Calculated properties

formula	symmetry	case	observed	functional	remark	result
tetragonal VTaO₄	#77	-	-	r2SCAN+U	-	net magnetization 0.00 Bohr magnetons per atom
langbeinite-type K₂Ni₂S₃O₁₂	-	-	-	r2SCAN+U	-	theoretical band gap E_g 4.25 eV
Tb8P2S7	P-31m	-	-	r²SCAN	-	G-modulus 54 GPa; modulus of elasticity 134 GPa
tetragonal Sc₄Ge₂O₄Te	#139	-	-	r²SCAN	-	formation enthalpy -2.60 eV atom⁻¹
tetragonal MnCoO₂	#122	-	-	r2SCAN+U	-	G-modulus 31 GPa; modulus of elasticity 86 GPa
Cd3InGaAs2Se2S	Cm	-	-	r²SCAN	-	formation enthalpy -0.61 eV atom⁻¹
Nb2VMoSe6	P63/mcm	-	-	r²SCAN	-	density 6.50 g/cm³; cohesive energy 4.79 eV atom⁻¹
tetragonal HgNa₂GeS₄	#121	-	-	r²SCAN	-	G-modulus 8 GPa; modulus of elasticity 21 GPa
orthorhombic SbAsTe₃	#62	-	-	AMSET without the carriers' screening of phonons (r2SCAN's bands fitted to HSE06's, with spin-orbit coupling)	-	S (AMSET, n_e = 10¹⁹ cm⁻³, T = 600 K) -260 μV/K; Fröhlich scattering rate for electrons in the pristine material at 600 K 54.9 per ps; relative contribution of polar optical phonons to electron scattering in the pure crystal at 600 K 91 %; electrical conductivity at an electron concentration of 10¹⁹ cm⁻³ and 600 K (AMSET) 230 S/cm
orthorhombic copper(II) oxide (CuO)	#57	-	-	r2SCAN+U with independent particles and r2SCAN+U's gap, where absorption reaches 1 per μm	by direct transitions alone, 0.23 eV above the indirect gap	photon energy at α = 1 × 10⁴ cm⁻¹ 1.81 eV
rocksalt potassium iodide	-	-	-	r2SCAN+rVV10	-	pressure dependence of the mean index of refraction d⟨n⟩/dP 31.30 10⁻³ per GPa; maximum stress-optic constant C 8.40 per TPa; maximum acousto-optic figure of merit M_2 for longitudinal waves 18.36 10⁻¹⁵ s³/kg; max. Brillouin FOM (n⁷p²/ρv) 185.2 10⁻⁹ m² s/kg
triclinic WV₄Cu₃O₁₆	#2	-	-	r2SCANh	-	theoretical smallest direct gap 2.06 eV; density 5.67 g/cm³; ΔE vs. competing phases 37 meV atom⁻¹
rhombohedral RhNi₃NaCs₂Te₆ (0001)	#166	spin-unpolarized	-	r²SCAN	may be polar	surface energy σ 0.30 J/m^2
orthorhombic Ba₅K₂Sb₃As	#63	-	-	r²SCAN	-	G-modulus 9 GPa; modulus of elasticity 23 GPa
orthorhombic IrRhZr₂GeTe	#25	-	-	Meep, on r2SCAN with the gap of HSE06	-	extinction ratio of the wire grid at 365 nm 52.2 dB; transmission of the wire grid at 365 nm 55 %
tetragonal InCu₃Te₂I₂	#115	-	-	r²SCAN	-	G-modulus 18 GPa; modulus of elasticity 49 GPa
orthorhombic Cr₄C₃N	#25	-	-	r²SCAN	-	density 6.62 g/cm³; ΔE vs. competing phases 116 meV atom⁻¹; cohesive energy 5.30 eV atom⁻¹; DOS at E_F 0.30 per eV per atom
Co3RhSn3Ge3Te6	R3	-	-	HSE	-	theoretical band gap E_g 0.86 eV
trigonal SnBiAgSeS₂	#156	-	-	r2SCAN+rVV10	-	G-modulus 18 GPa; modulus of elasticity 48 GPa
tetragonal ZnSc₂C₂	#139	-	-	HSE	-	formation enthalpy -0.32 eV atom⁻¹
rhombohedral trifluorosulfonium tetrafluoroborate ((SF₃)(BF₄))	#146	-	-	HSE	-	theoretical smallest direct gap 7.92 eV
orthorhombic RuO₂H	#31	-	-	r²SCAN	-	incompressibility 193 GPa
zincblende magnesium telluride (331)	-	-	-	r²SCAN	may be polar	surface energy σ 0.56 J/m^2
triclinic MgGa(CN₂)₂(OH)	#1	-	-	r2SCANh	-	theoretical band gap E_g 4.08 eV
hexagonal magnesium sulphide (MgS)	#186	-	MgS (Fm-3m): cohesive energy 185 kcal/mol (298 K); MgS (NaCl type, Fm-3m): density 2.66 g/cm³	r²SCAN	-	density 2.06 g/cm³; ΔE vs. competing phases 27 meV atom⁻¹; cohesive energy 3.98 eV atom⁻¹
trigonal stannous oxide (SnO)	#159	(112̄2) face	-	r2SCAN+rVV10	-	surface energy σ 0.50 J/m^2
orthorhombic PbRb₂Cl₂F₂	#62	-	-	r2SCAN+rVV10	-	net magnetization 0.00 Bohr magnetons per atom
tetragonal PdRb₁₆Ge₇Cl₄₆	#139	-	-	r2SCAN+rVV10	-	atomic volume 26.9 Å3/atom
monoclinic AlLi₂BTe₄	#7	-	-	B3LYP, of the electrons alone, at long wavelengths	-	optical birefringence 0.070; index of refraction 2.435
rhombohedral VTa₃Sr₄O₁₂ (101̄7)	#148	-	-	r²SCAN	-	surface energy σ 1.24 J/m^2
orthorhombic potassium aluminate (KAlO₂)	#33	-	-	r2SCAN+rVV10	-	incompressibility 76 GPa
PbSb2O6-type calcium metaantimonate	#162	-	-	r²SCAN	-	G-modulus 57 GPa; modulus of elasticity 147 GPa